First-principles data

Fr2KYBr6 [Fm-3m], neutral Y antisite on the K site (Y(K)), 40-atom host supercell by r²SCAN → average outward breathing displacement of the defect's nearest neighbours -0.152 angstrom, maximum host-atom displacement 0.152 angstrom
In7GaSe6S2 [Pm], neutral In vacancy (site 4 of 7), 32-atom cell by r2SCAN+D3(BJ) → average outward breathing displacement of the defect's nearest neighbours -0.371 angstrom, maximum host-atom displacement 1.251 angstrom
Mg5Pd [P31m], neutral vacant Mg site (Va(Mg)) (next to 10 Mg and 2 Pd), 72-atom host supercell by r²SCAN → average outward breathing displacement of the defect's nearest neighbours -0.058 angstrom, maximum host-atom displacement 0.320 angstrom
Sr2SnGe2 [P4/mbm], neutral Sn vacancy, 30-atom cell by r²SCAN (remark: doubtful: the cell's symmetry or starting geometry may have kept it from a lower structure) → average outward breathing displacement of the defect's nearest neighbours -0.001 angstrom, maximum host-atom displacement 0.054 angstrom
KNa2YI6 [R3], neutral vacant Na site (Va(Na)) (site 2 of 2), 30-atom host supercell by r²SCAN → average outward breathing displacement of the defect's nearest neighbours 0.005 angstrom, maximum host-atom displacement 0.057 angstrom
Y3Mn3S8 [R-3m], neutral vacant Mn site (Va(Mn)) (4-fold site), 28-atom host supercell by GGA-PBEsol (remark: not the ground state) → average outward breathing displacement of the defect's nearest neighbours 0.090 angstrom, maximum host-atom displacement 0.176 angstrom
HfRh6Si4 [P-6m2], neutral Rh antisite on the Si site (Rh(Si)) (9-fold site), 33-atom host supercell by r²SCAN → average outward breathing displacement of the defect's nearest neighbours 0.054 angstrom, maximum host-atom displacement 0.086 angstrom
FeCoGa [I4mm], neutral Fe antisite on the Co site (Fe(Co)), 27-atom host supercell by GGA-PBEsol → average outward breathing displacement of the defect's nearest neighbours 0.002 angstrom, maximum host-atom displacement 0.052 angstrom
Pb8Se5Te3 [R-3m], neutral Te antisite on the Pb site (Te(Pb)) (site 3 of 4), 48-atom host supercell by HSE → average outward breathing displacement of the defect's nearest neighbours -0.039 angstrom, maximum host-atom displacement 0.390 angstrom
Zn4SSeTe2 [I-4], neutral S antisite on the Se site (S(Se)), 32-atom host supercell by r²SCAN → average outward breathing displacement of the defect's nearest neighbours -0.088 angstrom, maximum host-atom displacement 0.088 angstrom
Li2TlAlSe4 [I-4], neutral vacant Se site (Va(Se)), 32-atom host supercell by r²SCAN → average outward breathing displacement of the defect's nearest neighbours 0.070 angstrom, maximum host-atom displacement 0.868 angstrom
Ta2MoAlN2 [P4/nmm], neutral vacant Ta site (Va(Ta)) (site 2 of 2), 48-atom host supercell by r²SCAN → average outward breathing displacement of the defect's nearest neighbours 0.073 angstrom, maximum host-atom displacement 0.310 angstrom
Ta3WCo8 [P3m1], neutral Ta vacancy (next to 12 Co, 3 Ta and 1 W), 36-atom cell by GGA-PBEsol → average outward breathing displacement of the defect's nearest neighbours -0.042 angstrom, maximum host-atom displacement 0.288 angstrom
MgCd6HgTe8 [P1], neutral Te vacancy (site 7 of 8), 32-atom cell by r²SCAN → average outward breathing displacement of the defect's nearest neighbours -0.160 angstrom, maximum host-atom displacement 0.966 angstrom
Nb2Mn3Pt [R-3m], neutral Mn antisite on the Nb site (Mn(Nb)), 24-atom host supercell by GGA-PBEsol → average outward breathing displacement of the defect's nearest neighbours -0.026 angstrom, maximum host-atom displacement 0.049 angstrom
Ir6CoNi [C2/m], neutral vacant Ir site (Va(Ir)) (next to 1 Co, 8 Ir and 3 Ni), 32-atom host supercell by r²SCAN → average outward breathing displacement of the defect's nearest neighbours -0.035 angstrom, maximum host-atom displacement 0.059 angstrom